First-principles data

Q: What does ωB97X-D3(BJ) give for the gas-phase ligand exchange TaCp(CO)4 + Al(CH3)3 → Ta(CH3)(CO)4 + Al(CH3)2Cp?
A: The reacting Ta-C bond length in reactant 1 is 2.39 Å, the MBO(Ta–C) for the reacting bond in the first reactant is 1.89, the Hirshfeld atomic charge on tantalum in reactant 1 is 0.17 e, the R_Al–C (reacting bond in reactant 2) is 1.96 Å, the Mayer bond order of the second reactant's reacting aluminum–carbon bond is 1.05 and the Hirshfeld atomic charge q(Al) in the second reactant is 0.59 e.

Task: estimate the HSE06-D3(BJ)//r2SCAN+rVV10 result for the etch step (*O)2Si(OH)2 + H2O(g) → (*O)Si(OH)3 + *OH (H2O breaking the Si-O back bond; once the site has reacted with 1 H2O) on amorphous Si2N2O with NH2, OH and NH surface densities of 1.7, 3.4 and 3.4 nm⁻², respectively (four-coordinate Si site, Si-O = 1.60/1.63/1.63/1.63 Å in the initial state, 1.60 Å bond dissociates, 1.18 nm² periodic cell) (remark: r2SCAN+rVV10 missed its lab check on barriers; its edge-sharing tetrahedra may be unusually reactive; one patch of a glass that a learned potential made; one site of one small amorphous model; the surface is metastable, as it has a lower form).
Answer: energy barrier from the adsorbed reactants to the transition state 1.64 eV, transition-state energy minus the sum of the isolated reactant energies 0.88 eV and backward activation energy Ea,b 1.53 eV